First-principles data

baddeleyite (ZrO$_{2}$), Sr-Nb pair (Sr$_{Zr}$–Nb$_{Zr}$), charge 0, spin 1/2, about C1 symmetry, nucleus: Zr with 7 O at 2.04 to 2.32 Å, 3.91 Å from the atom with the most spin | DD-PBE0 on HSE06 geometries (remark: this charge is never the stable one; the isotropic part lacks core polarization) | axial hyperfine parameter b of ⁹¹Zr (defined by A∥ = a + 2b): -3.57 MHz